monoclinic CaAlF5 (P21/c) / r²SCAN / formation energy: -4.0 eV/atom
orthorhombic YGaS3 (Ama2), Ga vacancy (V_Ga), optimal growth conditions for forming the defect / r²SCAN+rVV10 with HSE06 band edges (remark: further charges may be stable) / formation energy with Fermi level at valence band top (charge -3): 7.59 eV
cubic ordered AlSb0.125As0.875 (F-43m), Sb vacancy (V_Sb), optimal growth conditions for forming the defect / r²SCAN with HSE06 band edges (remark: further charges may be stable) / formation energy with Fermi level in mid gap: 2.48 eV
monoclinic PdGeSeS2 (C2/m), S vacancy (V_S), 4i site, fractional coordinates 0.13, 0, 0.96, growth regime where this defect forms most readily / r²SCAN+rVV10 with HSE06 band edges / formation energy with Fermi level in mid gap: 1.77 eV